First-principles data

At the RPBE//rev-vdW-DF2 level, the reaction Cu(P(CH3)3)(acac)(g) + 3 Al(C2H5)3(g) → CuAl2(s) + Al(C2H5)2(acac)(g) + P(CH3)3(g) + 7 C2H4(g) + 7/2 H2(g) (acac: acetylacetonate) (remark: this method missed its lab check, putting depositions too far uphill) shows a ΔE_elec of reaction of 2.96 eV, a reaction Gibbs energy at 200 °C with all gaseous species at partial pressures of 1 bar of -3.05 eV, a reaction Gibbs energy at 300 °C with all gaseous species at partial pressures of 1 bar of -4.10 eV and a reaction Gibbs energy at 400 °C with all gaseous species at partial pressures of 1 bar of -5.14 eV.